Simulation summary

Crystal & Symmetry & System & Method & Result \\
\hline
tetragonal CoO$_{6}$TiY$_{2}$ & P4/mmm, #123 & - & PBEsol & net moment 0.07 μB/atom \\
GaAl2BAs4 & Cm & +1.6% uniaxial strain along [100] & SevenNet-l3i5+D3(BJ) (machine-learned potential) & energy relative to the unstrained cell 1.326 meV/atom; uniaxial stress, positive in tension 1.322 GPa \\
trigonal As$_{2}$Ga$_{3}$Sb & P3m1, #156 & ε$_{biax}$ = -1% in the (0001) plane & PBE & strain normal to the (0001) plane 0.443 % \\
orthorhombic BiO$_{6}$Pb$_{2}$Ta & Amm2, #38 & - & GLLB-SC & mean electron mass 0.69 m_e \\